DFT results

[r2SCAN] amorphous In-Ga-Zn oxide (In:Ga:Zn = 1:2:1), O atom (bonded to 2 In, 1 Ga and 1 Zn; to 2 In and 1 Ga without the defect; 2.64 Å from the defect) at interstitial H (charge -1; as H on metal; nearest metals In at 1.7 Å, Ga at 2.5 Å, Ga at 3.1 Å, Ga at 3.1 Å and In at 3.2 Å) (remark: such values missed their lab check; a learned potential made the glass; usually not the lowest form at this charge): ¹⁷O quadrupolar coupling constant C_Q = 3.98 MHz, quadrupolar asymmetry = 0.47
[r2SCAN] amorphous gallium zinc oxide with an atomic Ga:Zn ratio of 5:1, O atom (bonded to 3 Ga and 1 Zn at 1.87 to 2.12 Å), defect-free, melt-quenched sample 4 (remark: such values missed their lab check; a learned potential made the glass): ¹⁷O quadrupolar coupling constant C_Q = -2.34 MHz, quadrupolar asymmetry = 0.46